Simulation summary

(10-10) face of beta-Si₃N₄ bearing 4.5 NH₂ and 4.5 NH species per square nanometre, surface N atom (bonded to 3 H and Si; donating 2 H bonds to N, donating an H bond to O; level with the adsorbate-free surface's top heavy atom) beside reacted acetylacetone (enol) (split into C5H7O2 (with no bond to the surface) and H (on N)), surface concentration Γ = 0.76 nm⁻²; HSE06 ΔSCF on r2SCAN+rVV10 geometries (remark: its lab check passed, but had no case like this; other products may be lower); N 1s binding energy (referenced to the vacuum level of the adsorbate-free surface, calibrated to one measured line) 404.30 eV; N 1s core-level shift with respect to the substrate line 2.90 eV
α-cristobalite SiO₂(101) with 4.9 Q³ silanols/nm², N atom (bonded to 2 C and Al; accepting an H bond from O; one of 3 alike) of intact adsorbed Al(NEt2)3, surface concentration Γ = 0.61 nm⁻²; HSE06 ΔSCF on r2SCAN+rVV10 geometries (remark: its lab check passed, but had no case like this; at best metastable, as a reacted form is lower); N 1s binding energy (referenced to the vacuum level of the adsorbate-free surface, calibrated to one measured line) 403.09 eV
hydroxylated anatase TiO₂(001) at a terminal OH coverage of 4.7 nm⁻², N atom (bonded to 2 C and Hf, and to Ti of the surface; one of 2 alike) of intact adsorbed Hf(NMe2)4, surface concentration Γ = 0.78 nm⁻²; PBEsol ΔSCF on r2SCAN+rVV10 geometries (remark: its lab check passed, but had no case like this; the real surface's full reconstruction is left out; at best metastable, as a reacted form is lower); N 1s binding energy (referenced to the vacuum level of the adsorbate-free surface, calibrated to one measured line) 403.45 eV
bare, unpassivated NiSi(010) (space group No. 62, Pnma setting, b shortest), N atom (in C6H18N3Sn; bonded to 2 C and Sn) of reacted Sn(NMe2)4 (split into C6H18N3Sn (on Ni and Si) and C2H6N (on Si)), surface concentration Γ = 0.44 nm⁻²; r2SCAN ΔSCF on r2SCAN+rVV10 geometries (remark: its lab check passed, but had no case like this; the thin slab distorts; the surface is metastable, as it has a lower form; other products may be lower; a charge-transfer final state, so the main line may lie higher); N 1s BE (vs. EF, one-point calibration to experiment) 398.01 eV
bare Ge(100), with buckled dimers (p(2×2)), N atom (in C9H17N2Zr; bonded to 2 C and Zr, and to Ge of the surface) of the adsorbed product of the step ZrCp(NMe2)3 → Zr(C5H5)(NMe2)2* + NMe2*, coverage 0.78 per nm²; HSE06 ΔSCF on r2SCAN+rVV10 geometries (remark: its lab check passed, but had no case like this; the product may have lower forms); N 1s binding energy (referenced to the vacuum level of the adsorbate-free surface, calibrated to one measured line) 403.81 eV
clean (-111) face of HfO₂ in the monoclinic phase, N atom (bonded to 3 Si, and to Hf of the surface) of intact adsorbed trisilylamine, surface concentration Γ = 0.76 nm⁻²; HSE06 ΔSCF on r2SCAN+rVV10 geometries (remark: its lab check passed, but had no case like this; at best metastable, as a reacted form is lower); N 1s binding energy (referenced to the vacuum level of the adsorbate-free surface, calibrated to one measured line) 403.30 eV
clean 4H-SiC (11-20), N atom (bonded to 2 C and Si, and to Si of the surface) of intact adsorbed SiMe3(NMe2), surface concentration Γ = 0.93 nm⁻²; r2SCAN ΔSCF on r2SCAN+rVV10 geometries (remark: its lab check passed, but had no case like this; at best metastable, as a reacted form is lower); N 1s binding energy (referenced to the vacuum level of the adsorbate-free surface, calibrated to one measured line) 405.47 eV
clean, distorted cubic TaN(100) surface, N atom (bonded to 3 H, and to Ta of the surface) of intact adsorbed NH3, surface concentration Γ = 0.65 nm⁻²; RPBE ΔSCF on r2SCAN+rVV10 geometries (remark: its lab check passed, but had no case like this; the thin slab distorts; the surface is metastable, as it has a lower form; the slab is probably too thin, so it may be 0.4 eV off); N 1s BE (vs. EF, one-point calibration to experiment) 400.99 eV; N 1s core-level shift with respect to the substrate line 2.54 eV
orthorhombic Hf0.5Zr0.5O2 between W(001) electrodes, added N atom (bonded to 1 W at 1.90 Å and 2 Zr at 2.11 Å; 1.8 Å into the orthorhombic Hf0.5Zr0.5O2 from the electrode's outer plane that the polarization points away from) at N on O's site (1.8 Å into the orthorhombic Hf0.5Zr0.5O2 from the electrode's outer plane that the polarization points away from) in a stack; LAK ΔSCF on r2SCAN geometries (remark: atoms' shifts narrowly missed their lab check; one small model of the interface; the oxide's binding energies are probably too high); Fermi-level-referenced N 1s binding energy (calibrated with one measured line) 396.00 eV
adsorbate-free Cu (100) facet, N atom (bonded to 3 H, and to Cu of the surface) of intact adsorbed NH3, surface concentration Γ = 0.99 nm⁻²; r2SCAN ΔSCF on r2SCAN+rVV10 geometries; N 1s BE (vs. EF, one-point calibration to experiment) 400.22 eV
bare TiN(100), surface N atom (bonded to 5 Ti, and to Zn of the adsorbate; level with the adsorbate-free surface's top heavy atom) beside intact adsorbed ZnMe2, coverage 0.86 per nm²; PBEsol ΔSCF on r2SCAN+rVV10 geometries (remark: its lab check passed, but had no case like this); N 1s BE (vs. EF, one-point calibration to experiment) 397.30 eV; N 1s core-level shift with respect to the substrate line -0.14 eV
adsorbate-free Ta (110) facet, N atom (bonded to 2 C and Hf, and to Ta of the surface; one of 2 alike) of intact adsorbed HfCp(NMe2)3, surface concentration Γ = 0.81 nm⁻²; PBEsol ΔSCF on r2SCAN+rVV10 geometries (remark: its lab check passed, but had no case like this; partly dissociated, with a bond stretched by over 18%); N 1s BE (vs. EF, one-point calibration to experiment) 398.88 eV
HfO₂/SiO₂ (both amorphous) between (001)-oriented TiN electrodes with O added at an areal density of 1.7 nm⁻², N atom (bonded to 6 Ti at 2.09 to 2.17 Å; 2.9 Å from the defect's centre; 2.1 Å into the electrode from the electrode's outer plane against the amorphous HfO2) at O on N's site (in the electrode's outer plane against the amorphous HfO2) in a stack; r2SCAN ΔSCF (remark: atoms' shifts narrowly missed their lab check; one small model of the interface; the stack has a lower, rebuilt form); Fermi-level-referenced N 1s binding energy (calibrated with one measured line) 397.31 eV; ΔBE of N 1s (reference: mean line inside the electrode, defect absent) 0.13 eV
pristine AlN(10-10), surface N atom (bonded to 3 Al, and to C of the adsorbate; 0.2 Å above the adsorbate-free surface's top heavy atom) beside intact adsorbed hexafluoroacetylacetone (enol), surface concentration Γ = 1.08 nm⁻²; PBEsol ΔSCF on r2SCAN+rVV10 geometries (remark: its lab check passed, but had no case like this; at best metastable, as a reacted form is lower); N 1s binding energy (referenced to the vacuum level of the adsorbate-free surface, calibrated to one measured line) 402.81 eV; N 1s core-level shift with respect to the substrate line 1.45 eV
am-InGaZnO₄ with a surface OH concentration of 6.9 per nm², N atom (in C8H20N2OTa; bonded to 2 C and Ta) of the adsorbed product of the step O-Ta(NtBu)(NEt2)2* + H2O → O-Ta(NtBu)(NEt2)(OH)* + HNEt2 (earlier: Ta(NtBu)(NEt2)3 binds at O-H and loses NEt2 as HNEt2), surface concentration Γ = 0.86 nm⁻²; HSE06 ΔSCF on r2SCAN+rVV10 geometries (remark: its lab check passed, but had no case like this; one small patch, and a learned potential made the glass; the surface is metastable, as it has a lower form; the product may have lower forms); N 1s binding energy (referenced to the vacuum level of the adsorbate-free surface, calibrated to one measured line) 402.05 eV
hydroxylated α-Al2O3(0001), with 15.3 bridging OH per nm², N atom (in a molecule with no bond to the surface; bonded to C and W; one of 2 alike) of intact adsorbed W(NtBu)2(NMe2)2, coverage 0.73 per nm²; PBEsol ΔSCF on r2SCAN+rVV10 geometries (remark: its lab check passed, but had no case like this); N 1s binding energy (referenced to the vacuum level of the adsorbate-free surface, calibrated to one measured line) 401.61 eV